α-cristobalite SiO2(101) surface with 4.9 single silanol groups per nm², band of the bend of OH bonded to Si (mixed with the Si-O stretch of OH bonded to Si; motion of the slab's own bonds; 2 modes per cell) at the reacting site after the step O-HfI3* + H → O-HfI2* + HI (earlier: HfI4 binds at O-H and loses I as HI), 1.6 nm² cell by DFT (PBEsol) (remark: not checked against measurements; the product may have lower forms) -> infrared intensity per cell for polarization perpendicular to the surface 46 km/mol
chd adsorbed on Ru(0001) precovered with 1.9 chd per nm², 1.59 nm² cell, chd: 1,3-cyclohexadiene by r²SCAN+rVV10//rev-vdW-DF2 (remark: the same calculation in rev-vdW-DF2 missed its lab check on clean surfaces) -> E_ads (negative if bound) -2.30 eV
monoclinic HfO2 in #14, strontium dopant on a hafnium site next to a tantalum dopant on a hafnium site (Sr_Hf–Ta_Hf), charge -2, spin 1/2, about C1 symmetry, nucleus: Hf with 7 O at 2.07 to 2.26 Å, 3.41 Å from the atom with the most spin by HSE06 hybrid DFT -> integrated spin magnetization in the atom's Voronoi volume 0.009 electrons, d-orbital spin population in the atom's PAW sphere 0.009 electrons
amorphous Ga-Zn-O with Ga:Zn = 1:2, O atom (bonded to 3 Ga; 2.61 Å from the defect) at an O vacancy holding one H (charge -1; as H on metal; the missing O was bonded to 1 Ga and 2 Zn; nearest metals Zn at 1.5 Å, Ga at 1.6 Å, Zn at 1.9 Å, Ga at 3.2 Å and Zn at 3.2 Å) by r2SCAN meta-GGA (remark: such values missed their lab check; a learned potential made the glass; metals trap two of the electrons, and in HSE06 such forms are almost never as stable as charge +1) -> ¹⁷O quadrupolar coupling constant C_Q 5.04 MHz, asymmetry parameter of the nuclear quadrupole interaction 0.42
the reaction Ir(cyclo[CH2CHCHCHCHCH])* → Ir* + cyclo[CH2CHCHCHCHCH]* on Ir(100) by r²SCAN+rVV10//rev-vdW-DF2 (remark: this method puts whole depositions too far uphill) -> ΔE_rxn (species adsorbed separately) -0.69 eV
amorphous Ga-Zn oxide (Ga:Zn = 1:1), Ga atom (bonded to 4 O; 3.02 Å from the defect) at interstitial H (charge +1; as a hydroxyl; nearest metals Zn at 2.4 Å, Zn at 2.4 Å, Zn at 2.4 Å, Zn at 2.7 Å and Ga at 2.7 Å) by r2SCAN meta-GGA (remark: such values missed their lab check; a learned potential made the glass) -> ⁷¹Ga C_Q -15.9 MHz, asymmetry parameter of the nuclear quadrupole interaction 0.77
a-In–Ga–Zn–O with cation ratio In:Ga:Zn = 2:3:1, O atom (neighbours Ga at 1.94 Å (which has 4 O), Ga at 2.00 Å (4 O), In at 2.16 Å (6 O), In at 2.52 Å (6 O); 1.98 Å from the defect) at an O vacancy (charge 0; the missing O was bonded to 1 In and 2 Ga; nearest metals In at 1.6 Å, Ga at 1.8 Å, Ga at 2.1 Å, In at 2.9 Å and In at 3.6 Å) by HSE06 ΔSCF on r²SCAN geometries (remark: not checked against measurements; a learned potential made the glass) -> O 1s XPS binding energy shift vs. the mean over O atoms in the defect-free film 0.13 eV
alpha-Al2O3 in R-3c, Ga on Al's site next to Zr on Al's site, charge 0, spin 1/2, about C1 symmetry, nucleus: O with 3 Al at 1.82 to 1.94 Å and 1 Zr at 2.09 Å, 2.09 Å from the atom with the most spin by DD-PBE0 on HSE06 geometries (remark: this charge is never the stable one) -> isotropic hyperfine parameter a for ¹⁷O -0.11 MHz, electron–nuclear dipolar coupling constant T for ¹⁷O (A∥ = A_iso + 2T) -5.15 MHz, ¹⁷O NQCC -2.72 MHz, integrated spin magnetization in the atom's Voronoi volume 0.061 electrons
amorphous In-Zn-O with In:Zn = 5:1, In atom (bonded to 5 O and 1 H; to 6 O without the defect; 1.89 Å from the defect) at interstitial H (charge -1; as H on metal; nearest metals In at 1.8 Å, In at 1.9 Å, In at 3.0 Å, In at 3.5 Å and Zn at 3.6 Å) by r2SCAN meta-GGA (remark: not checked against measurements; a learned potential made the glass; usually not the lowest form at this charge; without the cell's charged background, about 0.2 eV higher per unit of positive charge; with the core hole its sign may differ) -> initial-state In 1s core-level binding energy shift relative to the In average in the defect-free film 0.28 eV, defect-induced initial-state shift in the In 1s binding energy of the same atom -0.20 eV
Si, aluminum on a lattice site next to zinc on a lattice site (Al_Si–Zn_Si), in its lowest form at each charge by HSE06 hybrid DFT -> Fermi level above EV at which the stable charge state changes between 0 and -1, for a hydrostatic volume change of -1.5% 0.196 eV, Fermi level above EV at which the stable charge state changes between 0 and -1, for a hydrostatic volume change of +1.5% 0.213 eV, (0/-1) transition level above the valence band maximum under -2% biaxial (001) in-plane strain, for the lowest-energy orientation 0.160 eV, (0/-1) transition level above the valence band maximum under +2% biaxial (001) in-plane strain, for the lowest-energy orientation 0.094 eV, CTL (0/-1) from the valence band edge at -1% strain, [110] uniaxial loading, most favourable orientation 0.124 eV, CTL (0/-1) from the valence band edge at +1% strain, [110] uniaxial loading, most favourable orientation 0.196 eV
baddeleyite (ZrO2), lead dopant on a zirconium site (Pb_Zr), net spin 1 μB at charge +1 and 0 μB at charge 0 by DD-r²SCAN + one-dimensional multiphonon theory with HSE06 coupling (remark: the host also self-traps holes; from an extrapolated curve; near or past the s-wave limit, so it only shows fast capture; such values missed their lab check badly, and real capture can be far faster) -> direct nonradiative multiphonon hole capture cross section at T = 300 K, initial charge state 0 2.2e-14 cm²
amorphous InGaZnO4 with 6.9 OH per nm², band of the O-H stretch of OH bonded to Ga and In (one mode per cell) at the reacting site before the step O-H* + MoO2Cl2 → O-MoO2Cl* + HCl, 1.2 nm² cell by rev-vdW-DF2 (remark: such values missed their lab check in r2SCAN+rVV10; one small patch, and a learned potential made the glass) -> band position (harmonic approximation) 3644 cm^-1
α-Ga2O3 in #167, copper dopant on a gallium site (Cu_Ga), neutral, 2 unpaired electrons, averaged over directions by PBEsol (partly with r²SCAN force constants) + T-matrix and Boltzmann transport (remark: the same calculation in r2SCAN missed its lab check; leaves out scattering by the defect's spin or reorientation) -> kL (300 K, defect conc. 1e17 cm⁻³) 15.3 W/(m·K), κph (T = 300 K, n_def = 1 × 10¹⁸ cm⁻³) 15.2 W/(m·K), κ_lat(300 K) at a defect concentration of 1×10¹⁹ cm⁻³ 15.2 W/(m·K), κph (T = 300 K, N_def = 1 × 10²⁰ cm⁻³) 15.0 W/(m·K), lattice thermal conductivity κL (300 K, 1e21 defects/cm³) 13.5 W/(m·K)
RuSi in #221, Br bound to the Ru vacancy by PBEsol on rescaled r²SCAN geometries (remark: not checked against measurements; the small cell strains the interstitial, raising its energy) -> log₁₀ cv for 50% Br trapping at 100 °C (cv in vacancies per host atom) -74.0, log₁₀ cv for 50% Br trapping at 400 °C (cv in vacancies per host atom) -41.1, log₁₀ cv for 50% Br trapping at 800 °C (cv in vacancies per host atom) -25.9
Nb2N in #162, solute Cd atoms, rich limits set by the pure elements or spontaneous vacancies, ignoring other compounds by r2SCAN meta-GGA (remark: this method missed its lab check) -> Q (V_Nb mechanism, equilibrium, Nb-rich, from the most stable site) 5.99 eV, equilibrium activation energy for diffusion by the Nb vacancy mechanism, relative to its most stable site (N-rich limit) 4.41 eV
Si(OH)3-Si(GeH3)3 as a SiGe cluster model, Si-Si bond oxidized by HO2⁻(aq), 3 further explicit waters, etchant at 1 mol/L, multistep oxidation by r²SCAN-D4/SMD//B3LYP-D4 (remark: this method missed its lab check; the change with temperature is unreliable) -> lg(k/s⁻¹) per bond from Eyring theory at 80 °C and c(etchant) = 1 mol/L 6.2
a single Pb adatom on TiN(111), with a full layer of NH in the places of the next N by RPBE (remark: the same calculation in r2SCAN+rVV10 missed its lab check on barriers; an idealized termination) -> hopping barrier along the easiest diffusion direction 0.325 eV
H_i defect in amorphous In-Ga oxide, cation ratio In:Ga = 1:1, 180-atom sample no. 5, Fermi level at the conduction band minimum, against ½H2 by DD-PBE0 (remark: a learned potential made the glass; the activation energy is too high, to judge by measurements) -> formation energy of the most stable site plus percolation barrier for migration, charge +1 0.64 eV
gas-phase dissociative ionization e⁻ + SeMe(SMe) → SeMe + SMe⁺ (rearranged) + 2 e⁻ by CCSD(T)//ωB97X-D3(BJ) (remark: not checked against measurements) -> thermochemical reaction threshold ΔE(0 K) 10.24 eV
interstitial H in amorphous In-W oxide (In:W = 14:1), 156-atom sample no. 6 by DD-PBE0 (remark: a learned potential made the glass; not checked against measurements) -> position of the (+1/-1) defect level below the bottom of the conduction band (energetically most favourable site for each charge, hydride centres only at -1) -0.99 eV, trap depth below EC of the (+1/-1) level, with the energetically preferred site taken for each charge -0.73 eV
AlN, calcium dopant on an aluminum site next to a scandium dopant on an aluminum site (Ca_Al–Sc_Al), charge +1, spin 1, about Cs symmetry, nucleus: Al with 4 N at 1.85 to 1.91 Å, 1.91 Å from the atom with the most spin, mean of 2 alike by PBEsol on HSE06 geometries (remark: the isotropic part lacks core polarization) -> isotropic ²⁷Al HFCC -9.75 MHz, ²⁷Al dipolar hyperfine coupling b (A∥ = a_iso + 2b) 0.19 MHz
Si2N2O in Cmc21, P on Si's site, net spin 0 μB at charge -1 and 1 μB at charge -2 by HISS (remark: it has rearranged away from the named sites; one charge is never the lowest (negative U); one vibration describes it poorly; such values missed their lab check) -> Huang–Rhys S of the final charge state -1 after a vertical transition at the geometry of charge state -2 43, accepting-mode phonon energy ħΩ for charge state -1, along the -1/-2 configuration coordinate 60 meV, accepting-mode phonon energy ħΩ for charge state -2, along the -1/-2 configuration coordinate 27 meV, FWHM at 0 K of the luminescence from hole capture by a centre of charge -2 0.58 eV
4H-SiC, chlorine dopant on a carbon site next to a vanadium dopant on a silicon site, 4H polytype, charge +3, spin 1/2, on the quasi-cubic site of C and the quasi-cubic site of Si, about Cs symmetry, nucleus: V with 4 C at 1.88 to 2.22 Å, 1 Cl at 2.47 Å and 3 Si at 2.57 to 2.62 Å, part of the defect and with the most spin by r²SCAN on HSE06 geometries (remark: transition-metal guests' couplings missed their lab check; the orbital term is left out, and may be large) -> ⁵¹V isotropic HFCC -61.1 MHz, A_dip(⁵¹V) (A∥ = A_iso + 2A_dip) -78.2 MHz
β-phase Si3N4(0001) bearing NH2 and NH at 6.0 and 6.0 per nm², after addition of HCl at 5.3 per nm², one impact of a neutral 50 eV Ar atom, incident along the normal, aimed at a point 0.1 Å from the highest Si atom, on a line that passes 1.22 Å from H 4.1 Å above the top and 0.33 Å from H 3.1 Å above the top, slab at 0 K by r²SCAN molecular dynamics (remark: one trajectory, not a mean) -> maximum depth d_max of Ar below the topmost host atom (negative above it) 0.66 Å, nearest approach of the impinging particle to any chlorine atom 2.07 Å, nearest approach of the impinging particle to any hydrogen atom 1.52 Å, nearest approach of the impinging particle to any nitrogen atom 1.68 Å, nearest approach of the impinging particle to any silicon atom 1.98 Å
conversion of adsorbed H2O and adsorbed fluorine into adsorbed HF and adsorbed OH on Rh(100) by harmonic transition-state theory on r²SCAN+rVV10//rev-vdW-DF2 (remark: the same calculation in rev-vdW-DF2 missed its lab check on barriers; no saddle was found on the path) -> log10 of the reverse reaction rate per site in s⁻¹ at unit coverages and 300 °C 13.1
a-In–Ga–Zn–O with cation ratio In:Ga:Zn = 1:2:1, Ga atom (bonded to 4 O at 1.81 to 1.94 Å), defect-free, quenched sample 5 by r²SCAN with semicore states (remark: such values missed their lab check; a learned potential made the glass) -> ⁷¹Ga C_Q 27.1 MHz
wet-etch step in which HF in water breaks the Ge-Si bond of the SiGe cluster model Ge(OH)F2-SiH3, 3 further explicit waters, etchant at 1 mol/L, an alternative to the lowest path found, associative path by PBE0-D3(BJ)/SMD//B3LYP-D4 (remark: this method missed its lab check; ωB97M-V's barriers for Ge and SiGe are far above those from measured etch rates) -> free energy of activation ΔG_act (25 °C, max. rise from reactants or any prior minimum) 191.6 kJ/mol
Sb on Se's site in free-standing monolayer 1T-ZrSe2 by dielectric-dependent range-separated hybrid r²SCAN (remark: such values missed their lab check) -> (0/-1) charge transition level above the VBM 0.91 eV, (0/-1) charge transition level below the CBM 0.91 eV, (0/-1) charge transition level relative to the vacuum level -5.59 eV
one N2 molecule on free-standing pristine graphene, in its physisorption well by r²SCAN+rVV10 -> center-of-mass height h_COM measured from the sheet midplane 3.21 Å, tilt angle of the molecular axis from the sheet normal 90 deg, Bader charge of the molecule -0.01 e, smallest separation between nitrogen in the molecule and carbon in the sheet 3.33 Å, N-N internuclear distance in the molecule 1.099 Å, greatest distance by which a membrane atom is displaced 0.02 Å
(V_O + F) near the interface of amorphous SiO2 with overlying monoclinic HfO2(001), 0.8 Å into the monoclinic HfO2 from interface 2 by HSE06 hybrid DFT (remark: one site in one model; includes a wider rearrangement of the stack; not checked against measurements) -> binding energy (positive if bound) relative to interstitial F 3.4 Å into the monoclinic HfO2 (Fermi level at the CBM of monoclinic HfO2) 1.36 eV
layered hexagonal (held flat) Al0.75Sc0.25N with Be on 8.33% of the cation sites and O on 8.33% of the anion sites, stress-free, one quasi-random Al32Sc12Be4N44O4 cell by r²SCAN+rVV10 -> volume per cation 20.92 Å^3, lattice parameter ratio c/a 1.286
the gas-phase protolysis HfCl2I2 + HI → HfClI3 + HCl by ωB97M-V//ωB97X-D3(BJ) (remark: this method missed its lab check on activation energies) -> enthalpic barrier at 298 K from infinitely separated reactants along the singlet reaction path 44.4 kJ/mol